Within RPBE//rev-vdW-DF2, CH2CH2I adsorbed on the Ru(0001) surface precovered with 11.8 × 10^14 F atoms/cm² (A = 1.02 nm²) (remark: the same calculation in rev-vdW-DF2 missed its lab check on clean surfaces) is found to have a formation energy (against CH4(g), HI(g) and H2(g)) of 3.69 eV. Within r²SCAN with HSE06 band edges, nitrogen replacing oxygen (NO) in bixbyite In2O3 in Ia-3 (under the most favourable growth conditions for the dopant, Δμ_N = -1.03 eV and Δμ_O = -3.07 eV relative to the elemental phases) (remark: an unsure finite-size correction; not checked against measurements) is found to have a formation energy with Fermi level at valence band top (charge +5) of -2.19 eV and a formation energy with Fermi level at valence band top (charge +4) of -1.41 eV. Within r²SCAN on r²SCAN+rVV10 geometries, one H2 molecule in glassy HfAl2O5 (lowest-energy interstitial site of one cell, centre 2.27 Å from the nearest pristine host atom, shortest contact with the host H···O 2.03 Å) (remark: not checked against measurements; a learned potential made the glass; for the intact gas, which may also react with the glass) is found to have a solution energy (from the free gas, negative if bound) of 0.36 eV. Within DD-PBE0 on HSE06 geometries, Ba on Hf's site next to C on O's site in monoclinic HfO2 in P21/c (charge +1, spin 1/2, on the O site with 3 Hf at a mean 2.08 Å, about C1 symmetry, nucleus: O with 1 C at 1.42 Å and 3 Hf at 2.21 to 2.35 Å, 1.42 Å from the atom with the most spin) (remark: this charge is never the stable one) is found to have an isotropic ¹⁷O hyperfine coupling a of -12.7 MHz, an axial ¹⁷O hyperfine coupling b (A∥ = a + 2b) of -14.2 MHz, a quadrupole coupling eQVzz/h of ¹⁷O of -7.49 MHz and a net spin on the atom (in its Voronoi cell) of 0.086 electrons. Within DFT-PBEsol, the solute element Ge at the (111)-oriented free surface of Cu in Fm-3m (surface: unreconstructed (557), step type: A, terrace width: 12.4 Å, step length per Ge: 7.6 Å, substitution site: mid-terrace Cu (top layer)) is found to have a height above the unrelaxed terrace of 0.15 Å and a shortest Ge-Cu distance of 2.51 Å. BeSe in F-43m (in tension along [100], other stresses relaxed) was studied in DFT-r2SCAN (remark: on a k-mesh that may miss the band edges; past the first instability in r2SCAN), where its computed band gap (at 45% tensile strain) equals 0.00 eV, its computed band gap (at 47.5% tensile strain) equals 0.00 eV, its computed band gap (at 50% tensile strain) equals 0.00 eV, its computed band gap (at 52.5% tensile strain) equals 0.00 eV, its computed band gap (at 55% tensile strain) equals 0.00 eV and its computed band gap (at 57.5% tensile strain) equals 0.00 eV. the layered hexagonal polymorph of Al0.75Sc0.25N (kept unbuckled) containing 2.08% beryllium in its cation sublattice and 2.08% oxygen in its anion sublattice (zero pressure, one Al35Sc12BeN47O SQS) was studied in DFT-PBEsol (remark: not checked against measurements), where its energy relative to the wurtzite phase equals 80.1 meV per formula unit. Within ωB97M-V//ωB97X-D3(BJ), the gas-phase reaction Ru(cyclo[CHCHCHCHN])(EtCp) + Si(CH3)(OSiH3)3 → Ru(cyclo[CHCHCHCHN])(CH3) + Si(OSiH3)3(cyclo[C(CH2CH3)CHCHCHCH]) (second reactant: a molecular model of a methyl; surface modeled: a low-k organosilicate) (remark: not checked against measurements) is found to have a transition-state enthalpy at 298 K (relative to the separated reactants, singlet path, step 2 of 2) of 301.9 kJ/mol. the reaction Ir(EtCp)(cod)* → Ir(cyclo[C(CHCH3)CHCHCHCH])(cod)* + H* on Ir(111) precovered with 5.6 CO per nm² (1.61 nm² cell, cod: 1,5-cyclooctadiene) was studied in RPBE//rev-vdW-DF2 (remark: the barrier may be too high, as the path starts above the reactants' lowest state; only an estimate, as no saddle converged; the reactant is unbound in this method, so this means little), where its activation barrier from the adsorbed reactant equals 1.23 eV. Within r²SCAN+rVV10, strontium and tantalum co-doped tetragonal-phase ZrO2 (P42/nmc), at 6.25% and 12.5% of cation sites, respectively (zero pressure, one Zr26Ta4Sr2O64 SQS) (remark: the tetragonal cell is distorted, and is tetragonal only on average; the atoms moved further after the cell was relaxed, which leaves some stress) is found to have an effective coordination number of Ta of 5.5, a mean bond length of Ta of 1.976 Å, an effective coordination number of Zr of 6.2, a mean bond length of Zr of 2.135 Å, an effective coordination number of Sr of 7.8 and a mean bond length of Sr of 2.440 Å. Within DFT-r2SCAN, an O atom (bonded to 3 In; 3.10 Å from the defect) at an O vacancy holding one H (charge -1; as H on metal; the missing O was bonded to 4 In; nearest metals In at 2.0 Å, In at 2.5 Å, In at 2.5 Å, Ga at 2.7 Å and In at 3.2 Å) in amorphous In-Ga-Zn oxide (In:Ga:Zn = 10:1:1) (remark: not checked against measurements; a learned potential made the glass; it may ionize in a larger cell; metals trap two of the electrons, and in HSE06 such forms are almost never as stable as charge +1; includes a lasting rearrangement of the glass; without the cell's charged background, about 0.2 eV higher per unit of positive charge; with the core hole its sign may differ) is found to have an initial-state O 1s binding-energy shift (relative to its element's mean in the defect-free film) of -0.10 eV and an initial-state O 1s binding-energy shift (relative to the same atom without the defect) of -0.20 eV. A Zn atom (bonded to 3 O; to 4 O without the defect; 1.42 Å from the defect) at an O vacancy (charge 0; the missing O was bonded to 1 In and 2 Zn; nearest metals Zn at 1.4 Å, Zn at 1.7 Å, In at 1.9 Å, Zn at 3.4 Å and Zn at 3.5 Å) in a-InZnO (In:Zn = 1:1) was studied in LAK on r²SCAN geometries (remark: such values missed their lab check; a learned potential made the glass; the sign means little, as η is near 1), where its quadrupole coupling C_Q of ⁶⁷Zn equals -15.8 MHz. a bilayer of α-In2Se3-type Al2Se3 (fourfold side up) on α-In2Se3-type Al2Se3 (fourfold side down) in AbBcA CaBbC stacking (atomic planes listed from the bottom, A/B/C for anions and a/b/c for cations) was studied in rev-vdW-DF2 (remark: not checked against measurements), where its interlayer shear mode of rigid layers equals 12.5 cm-1 and its interlayer breathing mode of rigid layers equals 26.4 cm-1. Within DFT-r2SCAN, an O atom (bonded to 3 In; 2.45 Å from the defect) at an O vacancy holding one H (charge +1; as H on metal; the missing O was bonded to 3 In and 1 Ga; nearest metals Ga at 1.9 Å, In at 2.2 Å, In at 2.3 Å, In at 2.7 Å and Zn at 3.0 Å) in amorphous indium gallium zinc oxide with an atomic ratio of In:Ga:Zn = 3:1:2 (remark: such values missed their lab check; a learned potential made the glass) is found to have a quadrupole coupling C_Q of ¹⁷O of 4.72 MHz and a field-gradient asymmetry η of 0.50. Within RPBE on r²SCAN geometries, an added Y atom in a-Mo2C (largest-void insertion with ionic relaxation, mean of the per-site values) (remark: not checked against measurements; a learned potential made the glass) is found to have a solution energy (against bulk Y) of 0.92 eV. Within r²SCAN on HSE06 geometries, chromium replacing titanium (CrTi) in anatase TiO2 in I4_1/amd (charge +2, spin 1, about Cs symmetry, nucleus: O with 3 Ti at 1.92 to 1.99 Å, 4.35 Å from the atom with the most spin, mean of 2 alike) (remark: a lower, rearranged state exists; the ground state is unsure) is found to have a quadrupole coupling eQVzz/h of ¹⁷O of -0.95 MHz and a net spin on the atom (in its Voronoi cell) of 0.035 electrons. Within PBEsol ΔSCF on r²SCAN+rVV10 geometries, an N atom (bonded to 3 C, and to Ta of the surface) of intact adsorbed NMe3 on distorted cubic TaN(100) without adsorbates (surface coverage 0.65 nm⁻²) (remark: its lab check passed, but had no case like this; the thin slab distorts; the surface is metastable, as it has a lower form; the slab is probably too thin, so it may be 0.4 eV off; the hole is probably overscreened in this small cell) is found to have a core-level N 1s binding energy (from the Fermi level, calibrated to one measured line) of 401.47 eV and a core-level N 1s binding-energy shift (relative to the substrate's own line) of 2.83 eV. Within r²SCAN ΔSCF on HSE06 geometries, a Hf atom (bonded to 5 O at 1.98 to 2.26 Å and 1 Hf at 3.23 Å; 1.8 Å from the defect's centre; 1.6 Å into the monoclinic HfO2 from the interface) at an O vacancy (charge 0; 0.8 Å into the monoclinic HfO2 from the interface) in a stack of monoclinic-phase (001) HfO2 on top of a-SiO2 (remark: atoms' shifts narrowly missed their lab check; one small model of the interface; the frozen core made Hf's shifts 21% too large in test molecules) is found to have a core-level Hf 4f binding-energy shift (relative to the same atom without the defect) of -0.11 eV. Interstitial Ti in GaAlSb2 in P-4m2 (an ordered alloy) was studied in DFT-HSE06, where its distance from the Ti atom to its nearest neighbour, Ga (charge +2) equals 2.78 Å and its distance from the Ti atom to its nearest neighbour, Ga (charge +1) equals 2.72 Å. Within RPBE//rev-vdW-DF2, H2 adsorbed on Rh(211) precovered with 7.5 O per nm² (1.07 nm² cell) (remark: the same calculation in rev-vdW-DF2 missed its lab check on clean surfaces; it may split as it lands) is found to have a change in adsorption energy from the clean surface (positive if weaker) of 0.31 eV. A defect pair of zirconium replacing silicon and carbon replacing oxygen (ZrSi–CO) in alpha-quartz SiO2 (charge +1, spin 1/2, about C1 symmetry, nucleus: O with 1 Si at 1.61 Å and 1 Zr at 1.93 Å, 2.8 Å from the atom with the most spin) was studied in DFT-HSE06 (remark: a lower, rearranged state exists), where its isotropic ¹⁷O hyperfine coupling a equals -8.09 MHz, its axial ¹⁷O hyperfine coupling b (A∥ = a + 2b) equals -4.95 MHz, its quadrupole coupling eQVzz/h of ¹⁷O equals -2.97 MHz, its field-gradient asymmetry η equals 0.39, its net spin on the atom (in its Voronoi cell) equals 0.035 electrons and its net s spin on the atom (in its PAW sphere) equals 0.001 electrons. the gas-phase reaction of W(CO)5 with HF giving the oxidative-addition product WHF(CO)5 was studied in PBE0-D3(BJ)//ωB97X-D3(BJ) (remark: the same calculation in ωB97M-V missed its lab check on transition metals' reaction enthalpies; the path may end in a higher isomer of the product), where its reaction enthalpy at 298 K equals -49.1 kJ/mol. an adatom of Ag on free-standing monolayer InSe was studied in DFT-HSE06 (remark: not checked against measurements), where its formation energy when neutral (from fcc Ag) equals 1.86 eV. A defect pair of the aluminum vacancy and zinc replacing aluminum (VAl–ZnAl) in AlN (charge -1, spin 3/2, about Cs symmetry, nucleus: Zn with 4 N at 1.97 to 2.03 Å, part of the defect, 1.97 Å from the atom with the most spin) was studied in r²SCAN on HSE06 geometries (remark: the isotropic part lacks core polarization), where its isotropic ⁶⁷Zn hyperfine coupling a equals -7.00 MHz and its axial ⁶⁷Zn hyperfine coupling b (A∥ = a + 2b) equals 1.14 MHz. Zn2SnO4 (P4122) with H at 1.5×10²¹ cm⁻³ on 3.12% of O sites (neutral charge state, periodic dopant images, 3 Zn and 1 Sn nearest neighbours, cell held at the pristine r2SCAN lattice, site symmetry 1, SOC neglected) was studied in DFT-r2SCAN (remark: the same calculation in HSE06 missed its lab check), where its optical effective mass of the electrons equals 0.570 m_e and its unscreened plasma energy equals 1.93 eV. Within DFT-PBEsol, chromium at the Σ11 (113)[1-10] symmetric tilt boundary of body-centered cubic Mo (areal solute density 1/0.99 nm⁻²) (remark: only its sign in r2SCAN was checked against measurements) is found to have a Rice-Wang change in the work of separation per solute atom (negative if embrittling) (solute left where the cleavage finds it) of 0.88 eV. A Ga atom (bonded to 4 O; 2.08 Å from the defect) at an O vacancy with one H 3.9 Å away (charge -1; as H on metal; the missing O was bonded to 1 In, 2 Ga and 1 Zn; the metals nearest to the vacant site are Zn at 1.5 Å, Ga at 1.8 Å, Ga at 2.1 Å, Zn at 2.6 Å and In at 3.6 Å) in amorphous indium gallium zinc oxide with an atomic ratio of In:Ga:Zn = 2:3:1 was studied in DFT-r2SCAN (remark: such values missed their lab check; a learned potential made the glass; metals trap two of the electrons, and in HSE06 such forms are almost never as stable as charge +1; the sign means little, as η is near 1), where its quadrupole coupling C_Q of ⁷¹Ga equals -25.0 MHz and its field-gradient asymmetry η equals 0.94. Within CCSD(T)//ωB97X-D3(BJ), the gas-phase dissociative ionization e⁻ + GaMe2(NC4H8) → GaMe(NC4H8) + CH3⁺ + 2 e⁻ (ligand: pyrrolidino) (remark: not checked against measurements) is found to have a thermochemical threshold energy at 0 K of 13.12 eV. the reaction of Rh(CH2CHCH2)3 with CH3CH2OH to form Rh(CH2CHCH2)2(CH3CH2O) and CH3CHCH2 in the gas phase was studied in ωB97M-V//ωB97X-D3(BJ) (remark: this method missed its lab check on transition metals' reaction enthalpies), where its reaction enthalpy at 298 K equals 60.9 kJ/mol, its Gibbs energy of reaction at 100 °C and 1 bar equals 54.8 kJ/mol, its Gibbs energy of reaction at 200 °C and 1 bar equals 53.8 kJ/mol, its Gibbs energy of reaction at 300 °C and 1 bar equals 52.9 kJ/mol and its Gibbs energy of reaction at 400 °C and 1 bar equals 52.2 kJ/mol. Si on Zr's site next to Y on Zr's site in monoclinic ZrO2 in P21/c (charge 0, spin 1/2, about C1 symmetry, nucleus: Zr with 7 O at 2.05 to 2.27 Å, 2.27 Å from the atom with the most spin) was studied in PBEsol on HSE06 geometries (remark: a lower, rearranged state exists; the isotropic part is numerically unsure by about 3 MHz; the isotropic part lacks core polarization), where its isotropic ⁹¹Zr hyperfine coupling a equals 5.29 MHz. Within binary-encounter-Bethe (BEB) theory on G0W0 levels//ωB97X-D3(BJ), gaseous GeCl4(NH3) (name: amminetetrachlorogermanium) (remark: not checked against measurements) is found to have an electron energy at the peak of the ionization cross section of 68 eV. Manganese replacing gallium (MnGa) in GaN (charge +1, spin 3/2, about Cs symmetry, nucleus: Mn with 4 N at 1.87 to 1.91 Å, part of the defect and with the most spin) was studied in PBEsol on HSE06 geometries (remark: not checked against measurements), where its quadrupole coupling eQVzz/h of ⁵⁵Mn equals 68.9 MHz.